Simulation summary

Formula, Symmetry, Case, Functional, Result
Hf₆PdGa₂(101̄0) surface, "P6̄2m, No. 189", thickness t = 6.7 Å, GGA-PBEsol, electron work function 4.16 eV
Mg₃Zn₃S₅Se, "Cm, No. 8", -, GGA-PBEsol, harmonic mean of the directional hole effective masses 0.475 m0; polycrystalline shear modulus in the Voigt-Reuss-Hill approximation 23.45 GPa; aggregate Young's modulus Y (VRH) 62.81 GPa; Poisson's ratio ν_H in the Hill approximation 0.339; longitudinal acoustic velocity (polycrystalline average) 5.410 km s⁻¹